Calculated properties

Crystal	System	Method	Remark	¹⁷O QCC (C_Q) [MHz]	Quadrupolar asymmetry parameter η_Q
amorphous InGaZnO4 (cooled at 3 K/ps)	O atom (bonded to 1 In, 1 Ga and 1 Zn; 2.94 Å from the defect) at an O vacancy (charge 0; the missing O was bonded to 2 Ga and 1 Zn; nearest metals Zn at 1.4 Å, Ga at 1.6 Å, Ga at 2.6 Å, Ga at 3.2 Å and Zn at 3.5 Å)	DFT-r2SCAN	such values missed their lab check; a learned potential made the glass; the sign means little, as η is near 1	-4.54	0.99